Simulation summary

| crystal | space group | case | method | remark | result |
|---|---|---|---|---|---|
| Si | - | point defect Pd(i), neutral, defect concentration 1 × 10²⁰ cm⁻³ | PBEsol (partly with r2SCAN force constants) + T-matrix and Boltzmann transport | the same calculation in r2SCAN missed its lab check; rough, as an atom is too loosely held to be harmonic | reduction of the lattice thermal conductivity at 300 K 61 %; added thermal resistivity at 300 K 12 m K/kW |
| AlN | - | point defect Mo(Al), charge -1, spin 2, about C1 symmetry, nucleus: Mo with 4 N at 2.11 to 2.18 Å, part of the defect and with the most spin | DD-PBE0 on HSE06 geometries | - | net spin on the atom (in its Voronoi cell) 2.859 electrons |
| aqueous oxidation of the Si-H bond of Si-H at a corner of a ten-atom cage cut from silicon and capped with H, as on a (111) face (a cluster model of silicon) by peracetic acid | - | +3 explicit H₂O, c(etchant) = 1 mol/L, stepwise oxidation, alternative to the most favorable path found | PBE0-D3(BJ)/SMD//B3LYP-D4 | this method missed its lab check | Gibbs energy barrier at 25 °C (largest rise from the reactants or any minimum reached first) 123.1 kJ/mol |
| reaction Si2H6* → SiH3SiH2* + H* on Si-terminated MnP-type RhSi(011) (axes b < a < c) precovered with 4.4 CH2CHCH2 per nm² | - | 1.58 nm² of surface per periodic cell | harmonic transition-state theory on rev-vdW-DF2 | this method missed its lab check on clean surfaces' barriers; the layer rearranges into a higher form than its reference, and a lower one may exist; the barrier may be too high, as the path starts above the reactants' lowest state; the saddle is mainly another motion than the bond's breaking | log10 of the backward rate constant in s⁻¹ (300 °C, per site at unit coverages) -5.1 |
| gaseous SiBr(NMe2)2 | - | name: bromobis(dimethylamido)silicon | binary-encounter-Bethe (BEB) theory on G0W0 levels//ωB97X-D3(BJ) | not checked against measurements | total electron-impact ionization cross section at 8 eV 0.0717 Å²; total electron-impact ionization cross section at 10 eV 0.631 Å²; total electron-impact ionization cross section at 12 eV 1.91 Å²; total electron-impact ionization cross section at 15 eV 4.64 Å²; total electron-impact ionization cross section at 20 eV 10.2 Å²; total electron-impact ionization cross section at 30 eV 18.0 Å² |
| elementary step CH3CHCHC* → CH3CCHC* + H* at the Co/Si-terminated (110) surface of CoSi2 | - | - | optB88-vdW//rev-vdW-DF2 | not checked against measurements | reaction energy (each species adsorbed separately) 0.06 eV |
| GaP | - | (H(i)–Si(Ga)) defect complex, charge +1, spin 1/2, about C3v symmetry, nucleus: Ga with 4 P at 2.35 to 2.36 Å, 5.68 Å from the atom with the most spin, mean of 3 alike | r2SCAN on HSE06 geometries | this charge is never the stable one; the isotropic part lacks core polarization; in a test radical the isotropic part was over 25% off the all-electron value | isotropic ⁶⁹Ga hyperfine coupling a 33.0 MHz; axial ⁶⁹Ga hyperfine coupling b (A∥ = a + 2b) 2.39 MHz |
| α-cristobalite SiO2(101) with 4.9 single silanols per nm² | - | reaction O-AlMe2* + Me2NNH2 → O-AlMe(NHNMe2)* + CH4 (co-reactant's ligand exchange; following O-H* + AlMe3 → O-AlMe2* + CH4; the grafted Al is bonded to one O and one OH of the surface), 1.63 nm² cell | r2SCAN+rVV10 | - | Al-N distance at the transition state (a bond that the reaction forms) 1.97 Å; H-O distance at the transition state (a bond that the reaction forms) 1.57 Å; H-C distance at the transition state (a bond that the reaction forms) 1.30 Å; N-H distance at the transition state (a bond that the reaction breaks) 1.07 Å; O-H distance at the transition state (a bond that the reaction breaks) 1.36 Å; Al-C distance at the transition state (a bond that the reaction breaks) 2.10 Å |
| O_i in a-In-Ga-O (In:Ga = 1:5) | - | mean over 3 sites with 2 In + 1 Ga around the defect's anion, Fermi level at the conduction band minimum, against ½O2 | DFT-HSE06 | a learned potential made the glass; not checked against measurements, and a related check on crystals missed | formation energy (charge -2) -1.90 eV |
| cassiterite (SnO2) | - | (Ta(Sn)–Al(Sn)) defect complex, charge +1, spin 1/2, about Cs symmetry, nucleus: Sn with 6 O at 2.05 to 2.10 Å, 4.64 Å from the atom with the most spin, mean of 2 alike | DFT-HSE06 | the isotropic part lacks core polarization | isotropic ¹¹⁹Sn hyperfine coupling a 28.9 MHz; axial ¹¹⁹Sn hyperfine coupling b (A∥ = a + 2b) -1.55 MHz |
| AlF3 | - | primary knock-on aluminum atom, α-AlF3, PKA with 6 F neighbours, 176-atom cell, T = 0 K, launched ~3° off [10-10], 40° off the nearest bond, impact parameter 1.1 Å with the F atom 1.4 Å ahead, one run, PKA energy 81 eV | HSE06 on r2SCAN geometries | not checked against measurements | potential energy over the perfect crystal's (at the trajectory's highest frame) 50.65 eV |
| AlTiN2 | I41/amd | bound Cl–vacancy pair, with the vacancy on the Ti site,, Cl coordinated by 6 N + 3 Ti + 1 Al, one Al relocated to an Ti site | DFT-r2SCAN | rough, from a coarse k-mesh | relaxation volume 9.7 Å³ |
| AlI on Al/Rh-terminated RhAl(110) with 8.9 preadsorbed O atoms/nm² | - | 1.01 nm² of surface per periodic cell | RPBE//rev-vdW-DF2 | the same calculation in rev-vdW-DF2 missed its lab check on clean surfaces; the surface itself rearranges; may include a further rebuilding of the surface | adsorption energy (negative if bound) -3.52 eV; change in adsorption energy from the clean surface (positive if weaker) -0.83 eV |
| amorphous In-Ga-Zn oxide (In:Ga:Zn = 5:1:6) | - | Zn atom (bonded to 4 O; 2.74 Å from the defect) at interstitial H (charge -1; as H on metal; nearest metals In at 1.8 Å, Ga at 2.2 Å, Zn at 2.6 Å, Zn at 2.7 Å and Ga at 2.9 Å) | DFT-r2SCAN | not checked against measurements; a learned potential made the glass; usually not the lowest form at this charge; without the cell's charged background, about 0.2 eV higher per unit of positive charge; with the core hole its sign may differ | initial-state Zn 1s binding-energy shift (relative to its element's mean in the defect-free film) 0.24 eV; initial-state Zn 1s binding-energy shift (relative to the same atom without the defect) 0.05 eV |
| bixbyite In2O3 | Ia-3 | Mg on In's site next to a vacancy of In, on the In site with 6 O neighbours at a mean 2.18 Å and the In site with 6 O neighbours at a mean 2.19 Å, net spin 2 μB at charge 0 and 1 μB at charge -1 | DD-r2SCAN | one vibration describes it poorly; such values missed their lab check | Huang Rhys factor (charge 0, from the geometry of charge -1) 50; effective phonon energy (charge 0, along the 0/-1 configuration coordinate) 25 meV; effective phonon energy (charge -1, along the 0/-1 configuration coordinate) 29 meV |
| O interstitial near the amorphous Al2O3/amorphous InGaZn4O7 interface | - | 0.7 Å into the amorphous Al2O3 from interface 1, bonded to 1 Al + 3 Zn at charge +1, bonded to 1 Al + 1 Ga + 1 Zn at charge -2 | TASK | one site in one model; the defect moves or rebonds away from this site; not converged with the cell's size; its depth differs with its charge; the same calculation in HSE06 missed its lab check | effective correlation energy U (charge 0) -0.25 eV |